Calculations on InAlP2:Cd (P-4m2, 12.5% of Al sites, [Cd] = 1.4×10²¹ cm⁻³) (ordered alloy, periodic array of neutral dopants, at the undoped r2SCAN lattice, no spin-orbit coupling) with HSE06 on r2SCAN geometries (remark: not checked against measurements) yield an energy of the conduction valley at 0.21 along Γ→Z above the CBM, undoped host of 0.135 eV, a Δ energy of the conduction valley 0.21 of the way from Γ to Z above the CBM, doped vs. undoped of -0.029 eV, an Ec(R) − E_CBM in the undoped host of 0.323 eV and a change on doping in the energy of the conduction valley at R relative to the band edge of -0.051 eV.
With TASK on r2SCAN geometries, we obtain for InAlP2 (P-4m2) with a substitutional Cd concentration of 6.8×10²⁰/cm³ (6.25% of In lattice sites) (ordered alloy, periodic array of neutral dopants, at the undoped r2SCAN lattice, no spin-orbit coupling) (remark: not checked against measurements) an energy of the conduction valley at 0.21 along Γ→Z above the CBM, undoped host of 0.108 eV, a Δ energy of the conduction valley 0.21 of the way from Γ to Z above the CBM, doped vs. undoped of 0.000 eV, an Ec(R) − E_CBM in the undoped host of 0.103 eV and a change on doping in the energy of the conduction valley at R relative to the band edge of 0.005 eV.